Formula & Case & Method & Remark & Result \\
\hline
Σ39 (752)[-111] symmetric tilt grain boundary in bcc Ta & - & r²SCAN + Landauer transport & this method missed its lab check & specific resistance 0.747 fΩ m²; mean electron reflection probability 56.2 %; Landauer conductance per area 0.7533 ×10¹⁵ S/m² \\
the Σ33 (441)[1-10] symmetric tilt grain boundary in rock-salt TiN & - & PBEsol + Landauer transport & the same calculation in r2SCAN missed its lab check on pure metals' clean boundaries & specific resistance 0.722 fΩ m²; mean electron reflection probability 47.9 %; Landauer conductance per area 0.6636 ×10¹⁵ S/m² \\
52.2°-misoriented bicrystal of CsCl-type RuAl with Ru replaced by Al at the asymmetric Σ75 (3 -4 0)/(2 -11 10) interface & lowest-energy candidate structure, antisites per unit area: 1.5 nm⁻² & PBEsol + Landauer transport & the same calculation in r2SCAN missed its lab check on pure metals' clean boundaries & specific resistance 1.45 fΩ m²; mean electron reflection probability (incident from the (3 -4 0) grain) 66.3 %; mean electron reflection probability (incident from the (2 -11 10) grain) 66.5 %; Landauer conductance per area 0.4582 ×10¹⁵ S/m² \\
(110)//(001) interphase boundary between BCC Mo and C49-structured ZrSi2 & stacking from bottom to top, 12:3 coincidence cell, strain ≤ 1.9%, close-packed rows rotated by 17° from one crystal to the next & LAK + Landauer transport & the same calculation in r2SCAN missed its lab check on sharp joins of pure metals; an idealized interface; may not be converged & specific resistance 3.21 fΩ m²; mean electron reflection probability (incident from the lower Mo) 82.1 %; mean electron reflection probability (incident from the upper ZrSi2) 46.7 %; Landauer conductance per area 0.2006 ×10¹⁵ S/m² \\
(0001)/(111)-oriented Os(hcp)/Cu(fcc) interface & stacking from bottom to top, 13:16 coincidence cell, strain ≤ 1.2%, close-packed rows rotated by 14° from one crystal to the next & PBEsol+SOC + Landauer transport & the same calculation in r2SCAN missed its lab check; an idealized interface & specific resistance 1.36 fΩ m²; mean electron reflection probability (incident from the lower Os) 66.1 %; mean electron reflection probability (incident from the upper Cu) 58.8 %; Landauer conductance per area 0.4593 ×10¹⁵ S/m² \\
hcp Ru(0001) / 7.3 C atoms per nm² / CsCl-type NiAl(110) junction & ordered bottom → top, 13:7 lateral supercell, strained ≤1.1%, close-packed directions in parallel & r²SCAN + Landauer transport & this method missed its lab check on sharp joins of pure metals; an idealized interface; a lower structure may exist & specific resistance 0.947 fΩ m²; mean electron reflection probability (incident from the lower Ru) 65.8 %; mean electron reflection probability (incident from the upper NiAl) 43.8 %; Landauer conductance per area 0.5782 ×10¹⁵ S/m² \\
the fcc Rh(111) / 3.6 H atoms per nm² / fcc Rh(111) junction & listed from the bottom up, close-packed rows parallel, the two leads aligned & r²SCAN + Landauer transport & this method missed its lab check on sharp joins of pure metals; an idealized interface; it has moments that may be an artifact & specific resistance 0.0239 fΩ m²; mean electron reflection probability 5.01 %; Landauer conductance per area 2.101 ×10¹⁵ S/m² \\
Σ37 (743)[-111] symmetric tilt grain boundary in bcc Nb & - & PBEsol + Landauer transport & the same calculation in r2SCAN missed its lab check; may depend on the cell's size & specific resistance 0.531 fΩ m²; mean electron reflection probability 50.2 %; Landauer conductance per area 0.9452 ×10¹⁵ S/m² \\
the bcc Mo(110) / Pmmn Cu3Al(100) junction & listed from the bottom up, matched at 10:3 surface cells, strained by up to 1.1%, each crystal's close-packed rows turned from the last one's by 5° & PBEsol + Landauer transport & the same calculation in r2SCAN missed its lab check on sharp joins of pure metals; an idealized interface & specific resistance 1.52 fΩ m²; mean electron reflection probability (incident from the lower Mo) 65.9 %; mean electron reflection probability (incident from the upper Cu3Al) 60.7 %; Landauer conductance per area 0.4167 ×10¹⁵ S/m² \\
Mo substituting for Si at the asymmetric 60° grain boundary (-9 3 4)/(-5 -1 20) in C11b MoSi2 & lowest-energy candidate structure, antisites per unit area: 1.66 nm⁻² & r²SCAN + Landauer transport & this method missed its lab check on pure metals' clean boundaries; a lower structure may exist; sensitive to the cell, as the crystal has few channels & specific resistance 19.7 fΩ m²; mean electron reflection probability (incident from the (-9 3 4) grain) 69.1 %; mean electron reflection probability (incident from the (-5 -1 20) grain) 73.7 %; Landauer conductance per area 0.03629 ×10¹⁵ S/m² \\
Σ31 (7-32)[11-2] symmetric tilt grain boundary in bcc Mo & - & r²SCAN + Landauer transport & this method missed its lab check & specific resistance 0.948 fΩ m²; mean electron reflection probability 53.6 %; Landauer conductance per area 0.5648 ×10¹⁵ S/m² \\
asymmetric 61.9° grain boundary (1 -5 5)/(-7 -1 1) (Σ17) in L12 Ni3Si & - & LAK + Landauer transport & the same calculation in r2SCAN missed its lab check on pure metals' clean boundaries; a form of nearly equal energy has another resistance & specific resistance 10.2 fΩ m²; mean electron reflection probability (incident from the (1 -5 5) grain) 78.3 %; mean electron reflection probability (incident from the (-7 -1 1) grain) 76.6 %; Landauer conductance per area 0.07585 ×10¹⁵ S/m² \\
W/W via interface, bcc (110) on both sides, with 3.5 H atoms/nm² at the interface & stacking from bottom to top, close-packed rows parallel & PBEsol + Landauer transport & the same calculation in r2SCAN missed its lab check on sharp joins of pure metals; an idealized interface & specific resistance 0.180 fΩ m²; mean electron reflection probability 13.8 %; Landauer conductance per area 0.7670 ×10¹⁵ S/m² \\
symmetric Σ13(510)[001] tilt boundary in an fcc aluminum bicrystal & - & PBEsol + Landauer transport & the same calculation in r2SCAN missed its lab check & specific resistance 0.270 fΩ m²; mean electron reflection probability 29.2 %; Landauer conductance per area 1.084 ×10¹⁵ S/m² \\
(30-34)[1-210] symmetrical tilt boundary in hexagonal close-packed ruthenium & - & PBEsol + Landauer transport & the same calculation in r2SCAN missed its lab check & specific resistance 0.440 fΩ m²; mean electron reflection probability 42.4 %; Landauer conductance per area 0.9631 ×10¹⁵ S/m² \\
Σ39 (752)[-111] symmetric tilt grain boundary in CsCl-type IrAl & - & PBEsol+SOC + Landauer transport & the same calculation in r2SCAN missed its lab check on pure metals' clean boundaries; may not be converged & specific resistance 10.6 fΩ m²; mean electron reflection probability 76.6 %; Landauer conductance per area 0.07225 ×10¹⁵ S/m² \\
Σ29 (520)[001] symmetric tilt grain boundary in fcc Cu & - & PBEsol + Landauer transport & the same calculation in r2SCAN missed its lab check & specific resistance 0.147 fΩ m²; mean electron reflection probability 14.4 %; Landauer conductance per area 0.9861 ×10¹⁵ S/m² \\
bcc Mo(110) / B32 LiAl(110) junction & ordered bottom → top, 4:1 lateral supercell, strained ≤0.3%, close-packed directions in parallel & r²SCAN + Landauer transport & this method missed its lab check on sharp joins of pure metals; an idealized interface; sensitive to the cell, as the crystal has few channels & specific resistance 14.8 fΩ m²; mean electron reflection probability (incident from the lower Mo) 95.2 %; mean electron reflection probability (incident from the upper LiAl) 70.1 %; Landauer conductance per area 0.05576 ×10¹⁵ S/m² \\
the bcc Mo(110) / Al-terminated Cmmm Al2Ti(001) junction & listed from the bottom up, matched at 14:4 surface cells, strained by up to 2.4%, each crystal's close-packed rows turned from the last one's by 5° & LAK + Landauer transport & the same calculation in r2SCAN missed its lab check on sharp joins of pure metals; an idealized interface & specific resistance 3.81 fΩ m²; mean electron reflection probability (incident from the lower Mo) 84.6 %; mean electron reflection probability (incident from the upper Al2Ti) 48.1 %; Landauer conductance per area 0.1739 ×10¹⁵ S/m² \\
asymmetric 61.9° grain boundary (1 -5 5)/(-7 -1 1) (Σ17) in CsCl-type NiAl & - & r²SCAN + Landauer transport & this method missed its lab check on pure metals' clean boundaries & specific resistance 0.752 fΩ m²; mean electron reflection probability (incident from the (1 -5 5) grain) 44.5 %; mean electron reflection probability (incident from the (-7 -1 1) grain) 41.8 %; Landauer conductance per area 0.5744 ×10¹⁵ S/m² \\
Mo/TiN/Mo sandwich with bcc (110) leads and ~5 Å of melt-quenched TiN & small samples, N = 3, lowest-energy one taken, film stack named from the bottom layer upward, close-packed directions parallel & LAK + Landauer transport & the same calculation in r2SCAN missed its lab check on sharp joins of pure metals; a learned potential made the glass; the film has reacted with the leads & specific resistance 2.39 fΩ m²; mean electron reflection probability 72.8 %; Landauer conductance per area 0.3041 ×10¹⁵ S/m² \\
asymmetric 40.5° grain boundary (5 -14 3)/(-5 -13 6) (Σ23) in CsCl-type ScAl & - & r²SCAN + Landauer transport & this method missed its lab check on pure metals' clean boundaries; may depend on the cell's size; may not be converged & specific resistance 4.42 fΩ m²; mean electron reflection probability 62.7 %; Landauer conductance per area 0.1420 ×10¹⁵ S/m² \\
Σ49 (9-14)[11-2] symmetric tilt grain boundary in fcc Ir & - & LAK + Landauer transport & the same calculation in r2SCAN missed its lab check & specific resistance 0.662 fΩ m²; mean electron reflection probability 57.2 %; Landauer conductance per area 0.8638 ×10¹⁵ S/m² \\
hcp Ru(0001) / 7.1 N atoms per nm² / fcc Rh(111) junction & listed bottom to top, strain ≤ 0.3%, close-packed rows parallel & LAK + Landauer transport & the same calculation in r2SCAN missed its lab check on sharp joins of pure metals; an idealized interface & specific resistance 0.889 fΩ m²; mean electron reflection probability (incident from the lower Ru) 58.7 %; mean electron reflection probability (incident from the upper Rh) 67.8 %; Landauer conductance per area 0.7121 ×10¹⁵ S/m² \\